DFT results

With N12, we obtain for Cs2I3BrF2 [No. 107] a shear modulus (Hill average) of 2.54 GPa, a Young's modulus (Hill average) of 7.01 GPa, an elastic constant C11 of 11.73 GPa, an elastic constant C12 of 7.46 GPa and an elastic constant C13 of 4.84 GPa.

With PET-OMat-S (machine-learned potential), we obtain for La4PdPt3Si4 [No. 9] a shear modulus (Hill average) of 26.17 GPa, a Young's modulus (Hill average) of 72.21 GPa, a highest zone-centre vibration of the computed cell of 324.9 cm⁻¹, an energy relative to the C2 order of 0.068 meV/atom, a Poisson's ratio (Hill average) of 0.379 and a longitudinal speed of sound in a polycrystal of 4.007 km/s.

With SevenNet-0 (machine-learned potential), we obtain for Sc3PBi2 [No. 164] a shear modulus (Hill average) of 20.94 GPa, a Young's modulus (Hill average) of 57.22 GPa, an elastic constant C11 of 96.28 GPa, an elastic constant C12 of 52.65 GPa, an elastic constant C13 of 62.39 GPa and an elastic constant C33 of 95.49 GPa.

With PET-OMAD-S (machine-learned potential), we obtain for Sn2Ge2SeTe3 [No. 65] a shear modulus (Hill average) of 26.21 GPa, a Young's modulus (Hill average) of 67.10 GPa, a Poisson's ratio (Hill average) of 0.280, a longitudinal speed of sound in a polycrystal of 3.651 km/s, a transverse speed of sound in a polycrystal of 2.018 km/s and an elastic Debye temperature of 222.5 K.